DFT results

compound  symmetry  expt.  method  result
α-dimagnesium silicate  -  density = 3.2136 g/cm³ (forsterite (olivine type), 298 K, X-ray density, X-ray diffraction)  r2SCAN+rVV10  density 3.27 g/cm³; energy above competing phases -23 meV/atom; cohesive energy 5.95 eV/atom
NaAlSe2  Cc, monoclinic  -  r2SCAN meta-GGA  density 3.47 g/cm³; energy above competing phases -61 meV/atom; cohesive energy 3.66 eV/atom
CsRuRh3GeAs2  Cmmm, orthorhombic  -  r2SCAN meta-GGA  density 7.57 g/cm³; energy above competing phases 80 meV/atom; cohesive energy 4.63 eV/atom; states at Fermi level 0.33 per eV per atom
LaAlTe  Cmcm, orthorhombic  -  r2SCAN+rVV10  density 5.67 g/cm³; energy above competing phases 158 meV/atom; cohesive energy 4.59 eV/atom; states at Fermi level 0.34 per eV per atom
Sr8Au2Se7  R-3m  -  r2SCAN+rVV10  density 5.34 g/cm³; energy above competing phases 68 meV/atom; cohesive energy 4.49 eV/atom
Y3SbS6  R-3, rhombohedral  -  r2SCAN+rVV10  density 3.81 g/cm³; energy above competing phases 60 meV/atom; cohesive energy 5.26 eV/atom
Cs3Sc8Zr4O8N8  P321  -  r2SCAN+rVV10  density 5.19 g/cm³; energy above competing phases 37 meV/atom; cohesive energy 6.57 eV/atom; states at Fermi level 0.13 per eV per atom
Tm3Pd2In3  P-62m, hexagonal  -  r2SCAN meta-GGA  density 9.89 g/cm³; energy above competing phases 12 meV/atom; states at Fermi level 0.50 per eV per atom
BaTaO3  Pm-3m, cubic  -  r2SCAN meta-GGA  density 8.88 g/cm³; energy above competing phases 40 meV/atom; cohesive energy 6.85 eV/atom; states at Fermi level 0.23 per eV per atom
Ni2Pt8Cu3Zn2Al  P4/mmm, tetragonal  -  r2SCAN meta-GGA  density 15.43 g/cm³; energy above competing phases 15 meV/atom; cohesive energy 4.98 eV/atom; states at Fermi level 0.48 per eV per atom
NaCa3MnMo3O16  P-4, tetragonal  -  r2SCAN+rVV10  density 4.03 g/cm³; energy above competing phases 43 meV/atom; cohesive energy 5.57 eV/atom
NiCu2Zn  P4/mmm, tetragonal  -  r2SCAN meta-GGA  density 9.07 g/cm³; energy above competing phases 5 meV/atom; cohesive energy 3.59 eV/atom; states at Fermi level 0.25 per eV per atom